the reaction HCl* → Cl* + H* on Si-terminated NiSi2(111) precovered with 10.4 Si per nm², 1.15 nm² cell; r2SCAN+rVV10//rev-vdW-DF2 (remark: not checked against measurements); ΔE$_r$ (each adsorbed species calculated separately) -1.84 eV
the reaction Hf(cyclo[CCHCHCHCH])(N(CH3)2)3* → Hf(N(CH3)2)3* + cyclo[CCHCHCHCH]* on Si-terminated HfSi(210) (axes b < c < a); r2SCAN+rVV10//rev-vdW-DF2 (remark: this method puts whole depositions too far uphill; an adsorbate's ring lies on the surface, and has nearly left its metal); ΔE$_r$ (each adsorbed species calculated separately) -0.36 eV
otherwise H-covered Ge(001)-2×1, with one Ga atom as the first atom's partner in its dimer, reaction Cl* + H* → HCl(g) (recombinative desorption) at neighbouring atoms of two dimers in one row (Ge-Cl and Ge-H), no H on Ga, 2.56 nm² cell; RPBE//r2SCAN+rVV10 (remark: not checked against measurements); reaction energy to the separated products 1.48 eV
α-AlF3(01-12) with one added AlF3 unit, ligand transfer F* + B(CH3)3 → CH3* + BF(CH3)2, which hands CH3 to the added Al atom (originally bonded to 5 F), 1.92 nm² cell; ωB97M-V//r2SCAN+rVV10 (remark: not checked against measurements; the product has a lower form); reaction energy at infinite separation of both reactants and products 0.54 eV; desorption energy (E$_{des}$) of the gas-phase product 0.64 eV
surface reaction SiH$_3$Cl* → SiH$_2$Cl* + H* on silicon-terminated TaSi$_2$(10$\bar{1}$2) precovered with 3.9 N(CH$_3$)$_2$/nm², slab cell with a surface area of 1.53 nm²; rev-vdW-DF2 (remark: not checked against measurements; a pose with a barely broken bond is lower; an adsorbed state may be short-lived; the surface itself rearranges; the layer rearranges into a higher form than its reference, and a lower one may exist); ΔE$_r$ (each adsorbed species calculated separately) -0.48 eV
CCHCHCHCO(ads) → CCHCHCHC(ads) + O(ads) on the Rh(100) surface; rev-vdW-DF2 (remark: not checked against measurements); ΔE$_r$ (each adsorbed species calculated separately) -0.11 eV
reaction ZrCp2Cl2* + AlH2* → ZrCp2Cl* + AlH2Cl* on Al-terminated D023-ZrAl3(110); r2SCAN+rVV10//rev-vdW-DF2 (remark: this method puts whole depositions too far uphill); ΔE$_r$ (each adsorbed species calculated separately) -0.69 eV
TiSi$_2$(131) surface step SiFN(CH$_3$)$_2$(ad) → SiN(CH$_3$)$_2$(ad) + F(ad) (Strukturbericht C54, Si/Ti-terminated, cell edges a < b < c); r2SCAN+rVV10//rev-vdW-DF2 (remark: not checked against measurements); ΔE$_r$ (each adsorbed species calculated separately) -0.48 eV
reaction H2* + I* → HI* + H* on Al/Cu-terminated η2-CuAl(001) (axes b < c < a); optB88-vdW//rev-vdW-DF2 (remark: not checked against measurements); ΔE$_r$ (each adsorbed species calculated separately) 1.38 eV
Ta(NH$_2$)I$_5$(ads) → Ta(NH$_2$)I$_4$(ads) + I(ads) on ε-TaN(10$\bar{1}$1) (N termination); optB88-vdW//rev-vdW-DF2 (remark: this method puts whole depositions too far uphill); ΔE$_r$ (each adsorbed species calculated separately) -3.64 eV
Cl-covered Ru(10$\bar{1}$0) (6.5 Cl atoms per nm² on the terrace), etch step *RuCl3 + *Cl → RuCl4(g) (the Ru is an adatom, and takes Cl from the terrace), 0.92 nm² slab cell; r2SCAN+rVV10 (remark: not checked against measurements; r2SCAN+rVV10's magnetism here may be an artefact); reaction energy to the adsorbed products, before desorption 0.11 eV
the reaction Sc(Me-amd)(Cp)* → Sc(Cp)* + Me-amd* on Sc/Si-terminated ScSi(010) (axes c < a < b), Me-amd: N,N'-dimethylacetamidinate; rev-vdW-DF2 (remark: this method puts whole depositions too far uphill); ΔE$_r$ (each adsorbed species calculated separately) 1.40 eV
Ge(100)-2×1 with the dangling bond of every dimer atom saturated by one Br, etch step (*Ge)GeBr3 → *GeBr + GeBr2(g) (GeBr2 leaving; once the site has reacted with 2 Br2), A$_{cell}$ = 1.28 nm²; rev-vdW-DF2//r2SCAN+rVV10 (remark: not checked against measurements; includes the strain of a crowded layer; may include the relief of strain in an etched pit; other bonds change too); reaction energy to the adsorbed products, before desorption -0.86 eV
reaction NiI* → Ni* + I* on Ni/Si-terminated NiSi(010) (axes b < a < c); r2SCAN+rVV10//rev-vdW-DF2 (remark: this method puts whole depositions too far uphill); ΔE$_r$ (each adsorbed species calculated separately) 0.14 eV
hydroxylated wurtzite ZnO(0001) surface with a bridging OH density of 5.6 nm⁻², reaction O-InMe(dmp)* + H2O → O-In(OH)(dmp)* + CH4 (co-reactant's ligand exchange; following O-H* + InMe2(dmp) → O-InMe(dmp)* + CH4; the grafted In is bonded to one O and one OH of the surface; dmp = 3-dimethylaminopropyl), in-plane supercell area 1.08 nm²; ωB97M-V//r2SCAN+rVV10 (remark: not checked against measurements; other bonds change too; the polar slab has an unscreened field; the reference surface relaxed to a lower form); E$_{rxn}$ (separated products vs. separated reactants) -0.47 eV; pre-desorption reaction energy, from separated reactants to adsorbed products -0.61 eV; E$_{des}$ of the gaseous product 0.14 eV
otherwise H-terminated Ge(001)-(2×1), reaction Br* + H* → HBr(g) (recombinative desorption) at the two atoms of one dimer (Ge-Br and Sn-H), in-plane supercell area 2.56 nm²; HSE06-D3(BJ)//r2SCAN+rVV10 with a ωB97M-V cluster correction (remark: not checked against measurements); reaction energy to the separated products 2.01 eV; reaction energy to the adsorbed products, before desorption 1.65 eV; E$_{des}$ of the gaseous product 0.36 eV
reaction Hf(HN(CH3)2)Cp(NH)* → HfCp(NH)* + HN(CH3)2* on Hf/N-terminated HfN(100); rev-vdW-DF2 (remark: this method puts whole depositions too far uphill); ΔE$_r$ (each adsorbed species calculated separately) -0.65 eV
reaction Ni(Cp)* → Ni(cyclo[CCHCHCHCH])* + H* on Al-terminated NiAl(100); rev-vdW-DF2 (remark: this method puts whole depositions too far uphill); ΔE$_r$ (each adsorbed species calculated separately) 0.10 eV
otherwise H-capped (0001) surface of the 4H polytype of SiC, reaction F* + H* → HF(g) (recombinative desorption) at two neighbouring top atoms (Si-F and Si-H), A$_{cell}$ = 0.98 nm²; RPBE//r2SCAN+rVV10 (remark: not checked against measurements); reaction energy to the separated products 3.99 eV
reaction Mo(CH3NCH2)(N(CH3)2)3* → Mo(N(CH3)2)3* + CH3NCH2* on Si-terminated Mo5Si3(110); RPBE//rev-vdW-DF2 (remark: this method puts whole depositions too far uphill); ΔE$_r$ (each adsorbed species calculated separately) -1.30 eV
α-cristobalite SiO$_2$(101) with a single-silanol surface concentration of 4.9 × 10¹⁴ cm⁻², reaction Ga-O-H* + SiH(NMe2)3 → Ga-O-SiH(NMe2)2* + HNMe2 (next cycle's ligand exchange; following O-H* + GaMe3 → O-GaMe2* + CH4 and then O-GaMe2* + H2O → O-GaMe(OH)* + CH4 and then O-GaMe(OH)* + H2O → O-Ga(OH)2* + CH4; the grafted Ga is bonded to one O and one OH of the surface), A$_{cell}$ = 1.63 nm²; RPBE//r2SCAN+rVV10 (remark: not checked against measurements; the by-product is still bonded; the starting surface has a lower form); pre-desorption reaction energy E$_{rxn}$ (vs. separated reactants) 0.44 eV
reaction Hacac* → acac* + H* on Al-terminated Ni2Al3(10-11), Hacac: acetylacetone (enol), acac: acetylacetonate; optB88-vdW//rev-vdW-DF2 (remark: not checked against measurements); ΔE$_r$ (each adsorbed species calculated separately) -0.91 eV
reaction acac* → CH$_3$CCHC(CH$_3$)O* + O* on Al/Ru-terminated RuAl(110), acac: acetylacetonate; r2SCAN+rVV10//rev-vdW-DF2 (remark: not checked against measurements; the slab's lower magnetic state isn't used); ΔE$_r$ (each adsorbed species calculated separately) -0.71 eV
diamond(111) that is otherwise H-covered, reaction F* + H* → HF(g) (recombinative desorption) at two neighbouring top atoms (C-F and C-H), A$_{cell}$ = 0.88 nm²; HSE06-D3(BJ)//r2SCAN+rVV10 (remark: not checked against measurements; a structure isn't fully relaxed); reaction energy to the separated products 3.56 eV